Calculated properties

MnCo3Si4 [R3] was studied in r²SCAN, where its crystallographic density Dx equals 6.61 g/cm³, its formation energy with respect to competing phases equals 32 meV atom⁻¹, its cohesive energy equals 4.93 eV per atom and its N(EF) equals 0.07 per eV per atom.